Calculated properties

Zr8SnSi7 (space group P-1), compare: mixture by RPBE → V0 (RPBE) 18.76 Å³/atom, RPBE formation energy -0.817 eV per atom
Ce2Ir12Si7 (space group P-6) by r2SCAN → net spin moment 0.00 μ_B/atom